DFT results

KOsOBr4, substitutional barium on the potassium site (Ba(K)) in a sheet, substituted fraction x = 1/4 by hybrid DFT (HSE06) (remark: doubtful: this k-mesh is coarse for a metal) → workfunction 6.70 eV
Ti2Ag (I4/mmm, #139), substitutional indium on the titanium site (In(Ti)), substituted fraction x = 1/18 by DFT (r2SCAN) → D(E) averaged from about 0.4 eV below to about 0.4 eV above E_F 0.699 states/eV per atom
LaZn3N3 (P63/mmc) by hybrid DFT (HSE06) → calculated largest spacing between adjacent energy levels near the Fermi level 1.925 eV, calculated energy gap between occupied and unoccupied states 1.925 eV
CoRuP2 (P2_1/m, #11) by DFT (r2SCAN) → E_form -0.56 eV atom⁻¹
Hf2Zn2Ga (Cmmm, #65) by PET-MAD-S 1.6 (machine-learned potential) (remark: without LO-TO splitting) → highest phonon wavenumber at q = 0 (without LO–TO splitting) 262 cm-1
Sr2Ni4Ga3Sn (C222, #21), substitutional aluminum on the gallium site (Al(Ga)) (4-fold site), substituted fraction x = 1/9 by HISS → D(E) averaged from about 0.4 eV below to about 0.4 eV above E_F 0.383 states/eV per atom
ScTi3 (P6_3/mmc, #194), neutral scandium vacancy (V(Sc)), titanium-rich, 24 atoms/cell by DFT (PBEsol) → defect formation energy 3.07 eV
ScPdGa, (001) film, about 8 Å thick, with aluminum in place of the outermost gallium by DFT (PBEsol) → workfunction 4.30 eV
La2Au4Ga3Sb (P-4m2, #115), substitutional tin on the antimony site (Sn(Sb)), substituted fraction x = 1/4 by DFT (PBEsol) → substitution energy E_sub -0.26 eV
Ni2HfSi (001) (Pmma, #51), 12.1 Å slab by DFT (r2SCAN) → surface energy per unit area 2.65 J m-2
Ca2CoCuO4 (Cmmm) by DFT (PBEsol) → volume per atom 11.7 A^3/atom
CsKMgSnS4 (I222) by DFT (r2SCAN) → bulk modulus B 25 GPa